Q: What does DFT (r2SCAN) give for MgHg₂STe₂ (space group Cm)?
A: The lattice parameter a is 14.75 Å, the b lattice parameter is 4.489 Å and the lattice parameter c is 6.245 Å.

Q: What does DFT-PBEsol give for Mn substituting for Te in α-TeO2 (space group P41212) (1 in 16)?
A: The substitution energy E_sub is -0.51 eV.